{"formula": "zirconium titanium platinum silicide ZrTiPt2Si2", "sg": "Pmc21, no. 26", "case": "Cu substituting for Pt (next to 2 Pt, 4 Si, 4 Ti and 2 Zr), on 1 of 8 sublattice sites", "xc": "HISS", "DOS within ~0.4 eV of EF [states/eV per atom]": 0.251}
{"formula": "barium copper phosphide BaCu2P2", "sg": "Cmme, no. 67", "case": "Te substituting for P (4-fold site), on 1 of 12 sublattice sites", "xc": "PBEsol", "remark": "doubtful: it relaxed to a cell whose proportions differ from the given one's by over 8%", "DOS within ~0.4 eV of EF [states/eV per atom]": 0.343}
{"formula": "MnP-type molybdenum monoarsenide", "xc": "optB88-vdW", "DOS within ~0.4 eV of EF [states/eV per atom]": 0.704}
{"formula": "Ca-Zn-Sn compound CaZn2Sn2", "sg": "P4/nmm, no. 129", "case": "neutral Sn on the Ca site, 30 atoms per supercell", "xc": "vdW-DF2", "DOS within ~0.4 eV of EF [states/eV per atom]": 0.296}
{"formula": "cesium rubidium titanium fluoride Cs2RbTiF6", "sg": "I4/m, no. 87", "case": "S substituting for F (6-fold site), on 1 of 18 sublattice sites", "xc": "r²SCAN", "remark": "doubtful: the run may have ended in a false, metastable or unconverged electronic or spin state", "DOS within ~0.4 eV of EF [states/eV per atom]": 0.329, "spin polarization near EF [%]": 58.81}
{"formula": "Ti-Fe-Pd compound Ti3FePd12", "sg": "P-6m2, no. 187", "case": "neutral Fe on the Ti site (site 2 of 2), 48 atoms per supercell", "xc": "PBEsol", "DOS within ~0.4 eV of EF [states/eV per atom]": 0.650, "spin polarization near EF [%]": -17.15, "total magnetization of the cell [μ_B]": 17.76, "highest spin magnetic moment among all atomic sites [μ_B]": 3.427}
{"formula": "copper(III) oxide", "sg": "Cmmm, no. 65", "case": "neutral missing Cu atom (site 2 of 3), 30 atoms per supercell", "xc": "GAM", "DOS within ~0.4 eV of EF [states/eV per atom]": 0.595, "spin polarization near EF [%]": -2.94, "total magnetization of the cell [μ_B]": 8.051, "highest spin magnetic moment among all atomic sites [μ_B]": 0.625}
{"formula": "Zr5C3N2", "sg": "R-3m, no. 166", "case": "neutral missing Zr atom (site 2 of 3), 40 atoms per supercell", "xc": "HISS", "DOS within ~0.4 eV of EF [states/eV per atom]": 0.120}
{"formula": "Mg-Cu-Zn compound Mg5CuZn4", "sg": "P4/mmm, no. 123", "case": "neutral Mg on the Zn site (14-fold site), 40 atoms per supercell", "xc": "HSE06", "DOS within ~0.4 eV of EF [states/eV per atom]": 0.238}
{"formula": "Mn-Ni-Al compound MnNi2Al3", "sg": "P4/mmm, no. 123", "case": "Tl substituting for Al (13-fold site), on 1 of 12 sublattice sites", "xc": "r²SCAN", "DOS within ~0.4 eV of EF [states/eV per atom]": 0.442, "spin polarization near EF [%]": -2.31, "total magnetization of the cell [μ_B]": 12.3, "highest spin magnetic moment among all atomic sites [μ_B]": 3.338}
{"formula": "Mg-Rh-Pt compound MgRh2Pt", "sg": "P4/mmm, no. 123", "case": "Ca substituting for Mg, on 1 of 8 sublattice sites", "xc": "LDA", "DOS within ~0.4 eV of EF [states/eV per atom]": 0.912}
{"formula": "Ca-Rh-Cu compound CaRhCu4", "sg": "F-43m, no. 216", "xc": "LDA", "DOS within ~0.4 eV of EF [states/eV per atom]": 0.406}
{"formula": "Au-Cu-In compound AuCu4In", "sg": "F-43m, no. 216", "case": "neutral Au on the In site, 24 atoms per supercell", "xc": "r²SCAN", "DOS within ~0.4 eV of EF [states/eV per atom]": 0.320}
{"formula": "iron cobalt nickel boride FeCo2NiB4", "sg": "Pm, no. 6", "xc": "optB86b-vdW", "DOS within ~0.4 eV of EF [states/eV per atom]": 0.395}
{"formula": "CaPdSn", "sg": "P31m", "case": "Ag substituting for Pd (next to 6 Ca and 3 Sn), 1 in 9", "xc": "PBEsol", "DOS within ~0.4 eV of EF [states/eV per atom]": 0.512}
{"formula": "Ba3AlSn2O9", "sg": "P-3m1", "case": "neutral Al interstitial, 30-atom cell", "xc": "PBEsol", "DOS within ~0.4 eV of EF [states/eV per atom]": 0.049}
{"formula": "YCo5", "sg": "P6/mmm", "case": "Ni substituting for Co (6-fold site), 10% Ni", "xc": "LDA", "DOS within ~0.4 eV of EF [states/eV per atom]": 1.539, "spin polarization near EF [%]": -54.16, "total magnetization of the cell [μ_B]": 11.63, "highest spin magnetic moment among all atomic sites [μ_B]": 1.367}
{"formula": "HfZr2Se2Te4", "sg": "P1, no. 1", "case": "As substituting for Te (site 1 of 4), on 1 of 16 sublattice sites", "xc": "HISS", "DOS within ~0.4 eV of EF [states/eV per atom]": 0.122}
{"formula": "HfNi2ZnAl4", "sg": "I4/mmm", "case": "W substituting for Hf, 1 in 4", "xc": "PBEsol", "DOS within ~0.4 eV of EF [states/eV per atom]": 0.327}
{"formula": "Mg-Ti-Ni compound Mg3TiNi4", "sg": "P4/mmm, no. 123", "case": "Cu substituting for Ni (9-fold site), on 1 of 16 sublattice sites", "xc": "HSE06", "DOS within ~0.4 eV of EF [states/eV per atom]": 0.421}
{"formula": "tungsten titanium molybdenum telluride W2TiMoTe8", "sg": "Pmm2, no. 25", "case": "neutral Te on the W site (site 1 of 2), 24 atoms per supercell", "xc": "rev-vdW-DF2", "DOS within ~0.4 eV of EF [states/eV per atom]": 0.591}
{"formula": "titanium rhodium arsenide TiRhAs", "sg": "P31m, no. 157", "xc": "HSE06", "DOS within ~0.4 eV of EF [states/eV per atom]": 0.440}
{"formula": "strontium calcium palladium antimonide Sr2CaPd3Sb4", "sg": "P-4m2, no. 115", "case": "neutral missing Sb atom (site 1 of 3), 30 atoms per supercell", "xc": "r²SCAN", "DOS within ~0.4 eV of EF [states/eV per atom]": 0.427}
{"formula": "Y3TiGa12", "sg": "P4/mmm", "case": "neutral Ti-on-Y antisite (site 1 of 2), 32-atom cell", "xc": "r2SCAN+SOC", "DOS within ~0.4 eV of EF [states/eV per atom]": 0.400}
{"formula": "Mg-Y-Pd compound Mg2YPd5", "sg": "I4/mmm, no. 139", "case": "neutral interstitial N, 32 atoms per supercell", "xc": "r2SCAN+D3(BJ)", "DOS within ~0.4 eV of EF [states/eV per atom]": 0.290}
{"formula": "Hf-Zr-Fe compound HfZrFe4", "sg": "F-43m, no. 216", "xc": "r2SCAN-L", "DOS within ~0.4 eV of EF [states/eV per atom]": 0.676, "spin polarization near EF [%]": -8.64, "highest spin magnetic moment among all atomic sites [μ_B]": 2.123}
{"formula": "Nb-Pd compound Nb8Pd", "sg": "I4/mmm, no. 139", "xc": "r²SCAN", "DOS within ~0.4 eV of EF [states/eV per atom]": 0.889}
{"formula": "Nb-Pd-Al compound NbPd5Al", "sg": "P4/mmm, no. 123", "case": "neutral missing Al atom, 28 atoms per supercell", "xc": "PBEsol", "DOS within ~0.4 eV of EF [states/eV per atom]": 0.257}
{"formula": "Nb-Rh-Au compound Nb2RhAu2", "sg": "Immm, no. 71", "case": "neutral missing Rh atom, 35 atoms per supercell", "xc": "PBEsol", "DOS within ~0.4 eV of EF [states/eV per atom]": 0.794}
{"formula": "titanium vanadium aluminum nitride Ti5V3Al2N6", "sg": "P3m1, no. 156", "case": "Mn substituting for vanadium (site 1 of 3), Mn doping level: 16.7%", "xc": "PBEsol", "DOS within ~0.4 eV of EF [states/eV per atom]": 0.504, "spin polarization near EF [%]": -3.12, "total magnetization of the cell [μ_B]": 2.1, "highest spin magnetic moment among all atomic sites [μ_B]": 2.138}
{"formula": "titanium rhodium carbide Ti2RhC", "sg": "R-3m, no. 166", "case": "neutral missing Rh atom, 28 atoms per supercell", "xc": "PBEsol", "DOS within ~0.4 eV of EF [states/eV per atom]": 0.669}
{"formula": "Li2RhGa", "sg": "F-43m", "case": "neutral Li vacancy (next to 4 Ga and 4 Li), 32-atom cell", "xc": "vdW-DF", "DOS within ~0.4 eV of EF [states/eV per atom]": 0.330}